Calculated properties

At the LAK on r2SCAN geometries level, a Ga atom (bonded to 5 O; 3.47 Å from the defect) at interstitial H (charge +1; as a hydroxyl; nearest metals Ga at 2.5 Å, Zn at 2.7 Å, Zn at 2.7 Å, In at 2.8 Å and Zn at 2.8 Å) in a-InGaZnO₄ cooled at a rate of 3 × 10¹² K/s (remark: such values missed their lab check; a learned potential made the glass) shows a quadrupole interaction constant C_Q of the ⁷¹Ga nucleus of 4.6 MHz.